formula; case; theory; remark; result
Rh(111) surface step CH3OH(a) → CH3O(a) + H(a) (1.9 MeCp/nm² preadsorbed); 1.57 nm² cell; harmonic transition-state theory on rev-vdW-DF2; this method missed its lab check on clean surfaces' barriers; "log10 of the forward rate constant in s⁻¹ (200 °C) 6.7; log10 of the forward rate constant in s⁻¹ (300 °C) 7.5; log10 of the forward rate constant in s⁻¹ (400 °C) 8.1; log10 of the backward rate constant in s⁻¹ (300 °C, per site at unit coverages) 7.0"
the reaction AlH3Cl* → AlH3* + Cl* on Al-terminated Ni2Al3(10-11); -; harmonic transition-state theory on r2SCAN+rVV10//rev-vdW-DF2; the same calculation in rev-vdW-DF2 missed its lab check on barriers; "log10 of the forward rate constant in s⁻¹ (200 °C) 8.8; log10 of the forward rate constant in s⁻¹ (300 °C) 9.5; log10 of the forward rate constant in s⁻¹ (400 °C) 10.0; log10 of the backward rate constant in s⁻¹ (300 °C, per site at unit coverages) 8.2"
elementary step *CH3CHCH3 → *CH3CHCH2 + *H on the Si/Ti-terminated (131) facet of TiSi2 (C54 structure, a < b < c); -; harmonic transition-state theory on optB88-vdW//rev-vdW-DF2; the same calculation in rev-vdW-DF2 missed its lab check on barriers; "log10 of the forward rate constant in s⁻¹ (200 °C) 7.5; log10 of the forward rate constant in s⁻¹ (300 °C) 8.6; log10 of the forward rate constant in s⁻¹ (400 °C) 9.4; log10 of the backward rate constant in s⁻¹ (300 °C, per site at unit coverages) 9.5"
reaction Co(tmeda)Cl2* → CoCl2* + tmeda* on Si-terminated CoSi2(111); tmeda: tetramethylethylenediamine; harmonic transition-state theory on optB88-vdW//rev-vdW-DF2; the same calculation in rev-vdW-DF2 missed its lab check on barriers; "log10 of the forward rate constant in s⁻¹ (200 °C) 7.0; log10 of the forward rate constant in s⁻¹ (300 °C) 8.1; log10 of the forward rate constant in s⁻¹ (400 °C) 8.9"
SiCH3(ads) → CH3(ads) + Si(ads) on the Pt(111) surface; -; harmonic transition-state theory on rev-vdW-DF2; this method missed its lab check on barriers; "log10 of the forward rate constant in s⁻¹ (200 °C) -3.8; log10 of the forward rate constant in s⁻¹ (300 °C) -1.0; log10 of the forward rate constant in s⁻¹ (400 °C) 1.0; log10 of the backward rate constant in s⁻¹ (300 °C, per site at unit coverages) 4.6"
N2H4(ad) → 2 NH2(ad) on Mo(321) ((CH3)3CN precoverage: 3.0 nm⁻²); 1.67 nm² cell; harmonic transition-state theory on rev-vdW-DF2; "this method missed its lab check on clean surfaces' barriers; the layer has a lower arrangement that the search missed; the layer rearranges into a higher form than its reference, and a lower one may exist; the search may have missed a lower arrangement of the layer"; "log10 of the forward rate constant in s⁻¹ (200 °C) 11.7; log10 of the forward rate constant in s⁻¹ (300 °C) 12.0; log10 of the forward rate constant in s⁻¹ (400 °C) 12.2; log10 of the backward rate constant in s⁻¹ (300 °C, per site at unit coverages) -18.1"
the reaction cyclo[C(CH3)(SiH3)CHCHCHCH]* → cyclo[C(CH3)(SiH2)CHCHCHCH]* + H* on Si-terminated HfSi(210) (axes b < c < a); -; harmonic transition-state theory on r2SCAN+rVV10//rev-vdW-DF2; the same calculation in rev-vdW-DF2 missed its lab check on barriers; "log10 of the forward rate constant in s⁻¹ (200 °C) 11.4; log10 of the forward rate constant in s⁻¹ (300 °C) 11.5; log10 of the forward rate constant in s⁻¹ (400 °C) 11.7; log10 of the backward rate constant in s⁻¹ (300 °C, per site at unit coverages) 12.7; log10 of the reaction probability per collision from the gas (300 °C) 0.0"
the reaction AlH3* + NiCl2* → AlH3Cl* + NiCl* on Al-terminated NiAl(100); -; harmonic transition-state theory on r2SCAN+rVV10//rev-vdW-DF2; the same calculation in rev-vdW-DF2 missed its lab check on barriers; "log10 of the forward rate constant in s⁻¹ (200 °C, per site at unit coverages) 6.5; log10 of the forward rate constant in s⁻¹ (300 °C, per site at unit coverages) 7.7; log10 of the forward rate constant in s⁻¹ (400 °C, per site at unit coverages) 8.5; log10 of the backward rate constant in s⁻¹ (300 °C, per site at unit coverages) 8.0"